With transition-state theory on r²SCAN+rVV10 (no better than guessing on published processes), we obtain for the initial uptake of HfCl4 after the inhibitor 1,3-dimethylimidazol-2-ylidene (100 Pa; a layer with a one-molecule gap in each cell wherever it stays, which leaves SiO2 with none) on bare W(110) versus amorphous SiO2 with 4.1 OH per nm² (precursor at 10 Pa) (remark: this method missed its lab check on sticking probabilities; first steps on ideal surfaces, not a film's selectivity; one patch of a glass that a learned potential made; the slab has a lower form; this approach missed its lab check on selectivity; uptake on SiO2 may be too high; uptake on W(110) may be too high) a log10 of the uptake rate on W(110) over that on SiO2 (150 °C) of 0.0, a log10 of the uptake rate on W(110) over that on SiO2 (250 °C) of 0.0 and a log10 of the uptake rate on W(110) over that on SiO2 (350 °C) of 0.0.